When HI adsorbed on Si-terminated ZrSi2(021) (axes c < a < b) is calculated with rev-vdW-DF2, the shortest I–Zr bond length between adsorbate and surface is 3.07 Å and the adsorbate I–H bond length is 1.69 Å.